Al$_7$ScN$_8$ (space group #8), interstitial Ar atom, ordered alloy by r2SCAN -> Bader charge on Ar for defect charge state q = +1 -0.15 e, Bader charge on Ar for defect charge state q = 0 -0.22 e
MgZnSe2 (space group P-4m2), interstitial Ar, an ordered alloy by r2SCAN+rVV10 -> Bader charge on Ar for defect charge state q = +2 -0.07 e, Bader charge on Ar for defect charge state q = 0 -0.16 e